First-principles data

We ran r2SCAN on a (110)-oriented L12 MnZn3 surface and found that its specific surface energy is 1.29 J m-2.

When a (100)-oriented orthorhombic MnFeP2 surface [Pmc21, orthorhombic] is calculated with r2SCAN, the specific surface energy is 1.62 J m-2.

When the (101) surface of AgCuZnGeTe4 [I-4] is calculated with r2SCAN+rVV10, the specific surface energy is 0.48 J m-2.

When the (100) surface of Rb3Hg4Bi2 [C2/m] is calculated with PBEsol, the specific surface energy is 0.31 J m-2.

We ran r2SCAN+rVV10 on the (101) surface of As4S3 [Pnma] and found that its specific surface energy is 0.15 J m-2.

When a (001)-oriented orthorhombic BaCaGe surface [Pnma, orthorhombic] is calculated with r2SCAN, the specific surface energy is 0.61 J m-2.

We ran r2SCAN+rVV10 on a (001)-oriented tetragonal Sc4SbTe3 surface [I4/mmm, tetragonal] and found that its specific surface energy is 0.56 J m-2.

When a (010)-oriented orthorhombic Cu2SnSeS2 surface [Cmc21, orthorhombic] is calculated with r2SCAN+rVV10, the specific surface energy is 0.49 J m-2.